With ωB97X-D3(BJ), we obtain for gaseous Mo(CO)4(PH3)⁺ (doublet, cation of: tetracarbonyl(phosphine)molybdenum) a highest Hirshfeld spin population on one carbonyl ligand of 0.11 and a Hirshfeld spin population on the phosphine ligand of 0.04.
Calculations on gaseous Fe(dmbd)(CO)2 (name: dicarbonyl(2,3-dimethylbutadiene)iron) with ωB97X-D3(BJ) (remark: a ground state's spin is unsure) yield a highest Hirshfeld spin population on one carbonyl ligand of 0.06.
With ωB97X-D3(BJ), we obtain for gaseous Ni(CO)2(OH2)⁺ (doublet, cation of: aquadicarbonylnickel) a highest Hirshfeld spin population on one carbonyl ligand of 0.03 and a Hirshfeld spin population on the aqua ligand of 0.03.